Computed values

Tl₂TcBr₆ (Fm3̄m) | r2SCAN+rVV10 | V/N: 29.7 Å³ per atom